{"formula": "reaction Ir(MeCp)(chd)* + H* → Ir(chd)* + MeCpH* on Ir(211) precovered with 5.5 H per nm²", "case": "1.82 nm² cell, MeCpH: 1-methylcyclopentadiene, chd: 1,3-cyclohexadiene", "xc": "harmonic transition-state theory on r2SCAN+rVV10//rev-vdW-DF2", "remark": "the same calculation in rev-vdW-DF2 missed its lab check on clean surfaces' barriers; an adsorbate's ring lies on the surface, and has nearly left its metal; the barrier may be too low, as DFT didn't follow the whole path; a lower path may have been missed; may be too fast, as any rise to the separated fragments isn't counted", "log₁₀(k1/s⁻¹), forward step, per site with θ = 1 for each adsorbed reactant, T = 200 °C": 6.2, "log₁₀(k1/s⁻¹), forward step, per site with θ = 1 for each adsorbed reactant, T = 300 °C": 7.5, "log₁₀(k1/s⁻¹), forward step, per site with θ = 1 for each adsorbed reactant, T = 400 °C": 8.4}
{"formula": "decomposition of surface-bound CH3CH(CH3)OH to surface-bound CH3CH(CH3)O and H on Rh(111) with 3.0 coadsorbed PF3 per nm²", "case": "A = 1.01 nm²", "xc": "harmonic transition-state theory on RPBE//rev-vdW-DF2", "remark": "may be too fast, as any rise to the separated fragments isn't counted", "log10 k_fwd (s⁻¹) at 200 °C": 3.8, "log10 k_fwd (s⁻¹) at 300 °C": 5.4, "log10 k_fwd (s⁻¹) at 400 °C": 6.5}
{"formula": "decomposition of surface-bound CH3CH2OH to surface-bound CH2CH2OH and H on Ru(0001) with 2.0 coadsorbed CH2CHCHCH2 per nm²", "case": "A = 1.02 nm²", "xc": "harmonic transition-state theory on rev-vdW-DF2", "remark": "this method missed its lab check on clean surfaces' barriers", "log10 k_fwd (s⁻¹) at 200 °C": 4.9, "log10 k_fwd (s⁻¹) at 300 °C": 6.1, "log10 k_fwd (s⁻¹) at 400 °C": 7.0, "lg(k_rev/s⁻¹) at 300 °C, site-normalised, unit coverages": 4.9}
{"formula": "reaction AlH(CH3)2* → AlH(CH3)* + CH3* on Al-terminated RuAl(100) precovered with 1.9 dmbd per nm²", "case": "1.61 nm² cell, dmbd: 2,3-dimethylbutadiene", "xc": "harmonic transition-state theory on optB88-vdW//rev-vdW-DF2", "remark": "the same calculation in rev-vdW-DF2 missed its lab check on clean surfaces' barriers", "log10 k_fwd (s⁻¹) at 200 °C": 4.3, "log10 k_fwd (s⁻¹) at 300 °C": 5.8, "log10 k_fwd (s⁻¹) at 400 °C": 6.9, "log10 of the reactive sticking coefficient at 300 °C, neglecting site blocking by the layer": 0.0}